DFT results

## Ir3 Pt1 Si4 Zr2 in No. 115, V_Ir× (5-fold site), periodic cell with 40 atoms
vdW-DF2 results
electronic density of states near the Fermi level (within about 0.4 eV): 0.409 states/eV per atom

## Ge1 Pb1 Pd6 Sc1 in No. 174
SCAN+rVV10 results
electronic density of states near the Fermi level (within about 0.4 eV): 0.309 states/eV per atom
mixing enthalpy with respect to P6̄2m ScPd₆Ge₂ and P6̄2m ScPd₆Pb₂: 13.87 meV per atom

## Ag2 P4 Sr3 Zn2 in No. 164, Si_P (4-fold site), 1 out of 16
r2SCAN results
electronic density of states near the Fermi level (within about 0.4 eV): 0.086 states/eV per atom

## Mo1 S8 Sn1 Zr2 in No. 12, Zrᵢ×, periodic cell with 24 atoms
PBEsol results
electronic density of states near the Fermi level (within about 0.4 eV): 0.387 states/eV per atom

## Au1 C1 Ir1 Y2 in No. 123, Ni_Au, 12.5% Ni-doped
PBEsol results
electronic density of states near the Fermi level (within about 0.4 eV): 0.392 states/eV per atom

## ordered HfTa₀.₅Nb₀.₅C₂ in No. 166, V_Nb×, periodic cell with 32 atoms
HSE06 results
electronic density of states near the Fermi level (within about 0.4 eV): 0.178 states/eV per atom

## La1 Pd12 Y3 in No. 123, V_Pd× (site 3 of 5), periodic cell with 32 atoms
r²SCAN+SOC results
electronic density of states near the Fermi level (within about 0.4 eV): 0.378 states/eV per atom

## Nb1 Ni2 Si2 in No. 139, Al_Ni, 1 out of 10
HISS results
electronic density of states near the Fermi level (within about 0.4 eV): 0.230 states/eV per atom

## Hf3 O1 Zr1 in No. 1
PBEsol results
electronic density of states near the Fermi level (within about 0.4 eV): 0.646 states/eV per atom

## Ag1 Co1 Ti4 in No. 123, Ag_Co×, periodic cell with 24 atoms
r2SCAN results
electronic density of states near the Fermi level (within about 0.4 eV): 0.629 states/eV per atom
electron spin polarization in an energy window around EF: 5.39 %
maximum local spin moment: 1.366 Bohr magnetons

## Ag2 Au1 Cu3 In4 Sn2 in No. 42
r2SCAN results
electronic density of states near the Fermi level (within about 0.4 eV): 0.333 states/eV per atom
mixing enthalpy with respect to P4̄m2 Au₂AgIn₂Sn and P4̄m2 Cu₂AgIn₂Sn: 1.919 meV per atom

## In1 Ir1 Rh1 Zr1 in No. 119
vdW-DF3-opt1 results
electronic density of states near the Fermi level (within about 0.4 eV): 0.331 states/eV per atom

## Cu3 Sn1 in No. 194, Hf_Cu, 1 out of 18
HSE06 results
electronic density of states near the Fermi level (within about 0.4 eV): 0.224 states/eV per atom

## La2 Mg1 Si3 Zn4 in No. 21, Al_Zn (site 1 of 3), 1 out of 12
PBEsol results
electronic density of states near the Fermi level (within about 0.4 eV): 0.361 states/eV per atom

## rock-salt ZrN in Fm-3m, Rh substituting for Zr, 1 in 16
optB88-vdW results
electronic density of states near the Fermi level (within about 0.4 eV): 0.319 states/eV per atom

## In5 Li1 Pr1 in No. 123
PBEsol results
electronic density of states near the Fermi level (within about 0.4 eV): 1.106 states/eV per atom
electron spin polarization in an energy window around EF: 60.48 %
maximum local spin moment: 2.014 Bohr magnetons

## Fe6 Ni2 Pd1 Pt1 in No. 99
PBEsol results
electronic density of states near the Fermi level (within about 0.4 eV): 0.936 states/eV per atom
electron spin polarization in an energy window around EF: -40.86 %
G_VRH: 84.19 GPa
polycrystalline Young's modulus (Hill): 222.0 GPa
C11: 343.5 GPa
C12: 98.66 GPa

## Co1 Ge1 Pd2 Sb7 in No. 1
PBEsol results
electronic density of states near the Fermi level (within about 0.4 eV): 0.411 states/eV per atom

## Nb1 Pd1 Si1 in No. 62
r²SCAN+SOC results
electronic density of states near the Fermi level (within about 0.4 eV): 0.528 states/eV per atom

## ordered Sn₀.₅Ge₀.₂₅Si₀.₂₅ in No. 186, In_Sn (next to 1 Ge and 3 Sn), 1 out of 16
v2-sregTM results
remark: doubtful
electronic density of states near the Fermi level (within about 0.4 eV): 0.193 states/eV per atom

## Zr4NiZn3 in P4/mmm
HSE12s results
electronic density of states near the Fermi level (within about 0.4 eV): 0.663 states/eV per atom

## LaPt4Al3 in R-3m
PBEsol results
electronic density of states near the Fermi level (within about 0.4 eV): 0.310 states/eV per atom

## Al5 Ni1 Ti1 in No. 160, Cd_Al (site 5 of 5), 1 out of 20
mBEEF results
electronic density of states near the Fermi level (within about 0.4 eV): 0.503 states/eV per atom

## VPt3Te8 in P-3m1, neutral Te vacancy (site 1 of 4), 36-atom cell
r²SCAN+D3(BJ) results
electronic density of states near the Fermi level (within about 0.4 eV): 0.406 states/eV per atom
electron spin polarization in an energy window around EF: 36.56 %
net spin magnetisation per cell: 6.16 Bohr magnetons
maximum local spin moment: 2.243 Bohr magnetons